{"formula": "FeNiZn4Cd2", "sg": "P4/mmm", "xc": "WC", "magnetic moment per atom [μB/atom]": 0.27}
{"formula": "Cs2TeO4", "sg": "I4/mmm", "xc": "r2SCAN", "compression modulus [GPa]": 44}
{"formula": "FeCo2B2", "sg": "P4/mbm", "xc": "PBEsol", "compression modulus [GPa]": 290}
{"formula": "Ta3NbO10", "sg": "Cm", "case": "-0.8% biaxial strain in the (001) plane", "xc": "vdW-DF-cx", "remark": "doubtful", "electron effective mass [m0]": 0.48}
{"formula": "α-ReCsO4", "sg": "I4_1/amd", "case": "under 4 GPa", "xc": "PBEsol", "calculated minimum direct band gap [eV]": 4.327}
{"formula": "BiYSr2O2Te3", "sg": "Cm", "case": "biaxially strained by +2.4% in the (001) plane", "xc": "HSE06", "first-shell Y bond distance (max.) [Å]": 2.035, "strain perpendicular to the (001) plane [%]": -1.141}
{"formula": "Ru2LaBaO6", "sg": "P4/mmm", "xc": "r2SCAN", "E_form [eV/atom]": -2.23}
{"formula": "Zn2Pt3V", "sg": "P4/mmm", "xc": "SevenNet-l3i5 (machine-learned potential)", "E_form [eV/atom]": -0.58}
{"formula": "CuCo2Ta3", "sg": "P4/mmm", "xc": "AM05", "density of states within about 0.2 eV of the Fermi energy [states/eV per atom]": 0.983}
{"formula": "Bi3Cu3Ag", "sg": "I4mm", "xc": "HSE06", "volume [Å³/atom]": 21.3}
{"formula": "MnAg2GeSe4", "sg": "I-42m", "xc": "PET-OMat-S (machine-learned potential)", "lowest optical phonon frequency at Γ (imaginary shown as negative) [cm^-1]": 39.81}
{"formula": "Ta2SiSeTe", "sg": "P3m1", "xc": "r²SCAN+D3(BJ)", "compression modulus [GPa]": 57}